First-principles data

RPBE at r2SCAN's lattice gives a pair made of titanium incorporated on the hafnium sublattice and carbon incorporated on the oxygen sublattice in o-HfO2 (Pca21) (charge +2, at a 3-fold site of O, C1 symmetry, local vibrational mode: the only one) (remark: its lab check passed, but had no case like this) a ν_harm of 940 cm^-1.

PBEsol predicts that HfO2:(Ca,Ta) in the polar Pca2₁ phase, on 3.12% and 6.25% of cation sites respectively (mechanically free, single SQS configuration Hf29Ta2CaO64, uniform polarization flip, spacer layers turn polar and polar layers turn into spacers) (remark: not checked against measurements) has an end-point energy difference of the switching path (final minus initial) at fixed dopant arrangement of -0.1 meV per formula unit and a spontaneous polarisation along c, taken as half the switched charge of 54.4 μC cm⁻².